DFT results

| Crystal | Space group | System | Functional | Remark | Result |
|---|---|---|---|---|---|
| Hg4Ag4Pd | No. 139 | - | DFT (r2SCAN) | - | DOS within ~0.4 eV of EF 0.285 states/eV per atom; energy relative to the composition-weighted average of Hg4Ag5 and Hg4Pd5 in their I4/mmm forms -13.31 meV atom⁻¹ |
| Mg4NiB15 | Cm | close pair | r2SCAN+rVV10 | doubtful: the reference from which the result counts may be unsound | pair association energy (negative favors association) -0.982 eV |
| LaCu10In | Pmmm | - | optPBE-vdW | - | DOS within ~0.4 eV of EF 0.411 states/eV per atom |
| Mg2SiGeO6 | No. 12 | - | rigid-ion Morse (force field) | - | transverse sound velocity vt of the polycrystalline aggregate 3.998 km s⁻¹; Debye temperature ΘD from the average sound velocity 641.5 K |
| Cd2OS | No. 8 | (010) surface plane, 9.7 Å film | DFT (r2SCAN) | - | specific surface energy 0.56 J/m² |
| ScMn4P2 | No. 136 | (001) surface plane, 9.1 Å film | DFT (r2SCAN) | doubtful | workfunction 4.35 eV |
| Ti3Co4Ni2Al3 | No. 99 | neutral Ti on the Ni site (13-fold site), 48-atom cell, from the pure elements | DFT (r2SCAN) | doubtful | ΔEf 1.40 eV |
| Zn3Se2Te | No. 119 | (100) surface plane, 8.2 Å film | DFT-PBEsol | - | specific surface energy 0.36 J/m² |